Computed values

Formula, Space group, experiment, Functional, Remark, Result
orthorhombic cadmium gallium sulfide, "Ama2, orthorhombic", "CdGa2S4 (defect chalcopyrite, I-4): density = 4.03 g/cm³", DFT-r2SCAN, -, density 3.931 g/cm³; mean distance to the nearest neighbour 2.302 Å; lattice constant a 7.755 Å; lattice constant b 7.825 Å; lattice constant c 10.59 Å; mean distance from Ga to its 4 nearest neighbours 2.315 Å
hexagonal B4NP3, "P63mc, hexagonal", -, DFT-PBEsol, -, density 3.109 g/cm³; mean distance to the nearest neighbour 1.734 Å; lattice constant a 6.069 Å; lattice constant c 5.030 Å; mean distance from N to its 4 nearest neighbours 1.631 Å; mean distance from P to its 4 nearest neighbours 1.957 Å
monoclinic F2Fe2O8STe, "C2, monoclinic", -, DFT-PBEsol, not the ground state, density 4.017 g/cm³; mean distance to the nearest neighbour 1.741 Å; lattice constant a 7.629 Å; lattice constant c 7.531 Å; β of the conventional cell 119.8 °; mean distance from Te to its 4 nearest neighbours 1.829 Å
tetragonal BGaP2, "P-4m2, tetragonal", -, DFT-PBEsol, -, density 3.810 g/cm³; mean distance to the nearest neighbour 2.106 Å; mean distance from Ga to its 4 nearest neighbours 2.293 Å; mean distance from B to its 4 nearest neighbours 2.043 Å
antiperovskite Ca3PbO, Pm-3m, a = 4.847 Å (antiperovskite), DFT-PBE, -, density 4.913 g/cm³; mean distance to the nearest neighbour 2.641 Å; lattice constant a 4.878 Å; mean distance from Ca to its 2 nearest neighbours 2.439 Å
triclinic Ge3Si8Sn, "P1, triclinic", -, DFT-PBEsol, -, density 3.585 g/cm³; mean distance to the nearest neighbour 2.377 Å; lattice constant a 6.822 Å; lattice constant b 6.828 Å; lattice constant c 6.831 Å; mean distance from Ge to its 4 nearest neighbours 2.436 Å
tetragonal Hf2O8TiZr, "I-4, tetragonal", -, DFT-PBEsol, -, density 8.039 g/cm³; mean distance to the nearest neighbour 1.972 Å; lattice constant a 4.999 Å; lattice constant c 10.32 Å; mean distance from Ti to its 4 nearest neighbours 1.854 Å
tetragonal O6RuSnSr2, "I4/m, tetragonal", -, DFT-PBE, not the ground state, density 6.177 g/cm³; mean distance to the nearest neighbour 2.133 Å; lattice constant a 5.676 Å; lattice constant c 8.195 Å; mean distance from Ru to its 6 nearest neighbours 2.020 Å; mean distance from Sn to its 6 nearest neighbours 2.089 Å
cubic MnW3, "Fm-3m, cubic", -, DFT-PBEsol, -, density 17.33 g/cm³; mean distance to the nearest neighbour 2.662 Å; lattice constant a 6.148 Å; mean distance from W to its 8 nearest neighbours 2.662 Å; mean distance from Mn to its 8 nearest neighbours 2.662 Å
tetragonal CaLiPt12Zr2, "I4/mmm, tetragonal", -, DFT-PBE, -, density 16.42 g/cm³; mean distance to the nearest neighbour 2.815 Å; lattice constant a 5.718 Å; lattice constant c 15.90 Å; mean distance from Ca to its 12 nearest neighbours 2.867 Å; mean distance from Li to its 12 nearest neighbours 2.827 Å
monoclinic Br4Cl4HfZr, "P2, monoclinic", -, PBE+D3(BJ), -, density 4.041 g/cm³; mean distance to the nearest neighbour 2.465 Å; lattice constant a 6.336 Å; lattice constant b 7.654 Å; lattice constant c 6.436 Å; β of the conventional cell 105.7 °
TaTiMo10, I4/mmm, -, DFT-PBE, -, density 10.29 g/cm³; mean distance to the nearest neighbour 2.734 Å; lattice constant a 4.485 Å; lattice constant c 19.08 Å; mean distance from Ti to its 8 nearest neighbours 2.775 Å; mean distance from Ta to its 8 nearest neighbours 2.775 Å